Computed values

| Crystal | Space group | Case | Method | Remark | ρλ along the c-axis [10⁻¹⁶ Ω m²] |
|---|---|---|---|---|---|
| MgGa<sub>5</sub> | R32, #155 | - | DFT (r2SCAN) | - | 7.431 |
| MgZr<sub>2</sub>Rh<sub>3</sub> | P4/mmm, #123 | in the unit cell of MgTi<sub>2</sub>Rh<sub>3</sub> | DFT (r2SCAN) | - | 11.12 |
| Mg4RhAu | P4/mmm | on the lattice of Mg4RhCu | DFT (r2SCAN) | - | 18.54 |
| SrPtAl<sub>2</sub> | R3m, #160 | - | DFT-PBEsol | doubtful | 16.12 |